| Formula | Space group | Case | Method | net spin magnetisation per cell [μB] | Largest local magnetic moment (spin contribution) [μB] |
|---|---|---|---|---|---|
| indium disilicate | C2/m | nitrogen substituting for oxygen (site 2 of 3), with 7.14% nitrogen | GGA-PBEsol | 1 | 0.493 |